First-principles data

We ran WC on Hf3MgC4 (Pm-3m, cubic) and found that its computed E_gap is 0.00 eV.

We ran DFT (PBEsol) on MgSc3O (Pm-3m, cubic) and found that its direction-averaged ω_p is 2.852 eV, its mean ρ_0 × λ over crystal directions is 20.25 10⁻¹⁶ Ω m², its Poisson's ratio (Hill) is 0.207, its longitudinal sound speed in the polycrystalline material is 7.361 km/s, its transverse sound velocity v_t of the polycrystalline aggregate is 4.475 km/s and its Debye temperature derived from elastic moduli is 566.6 K.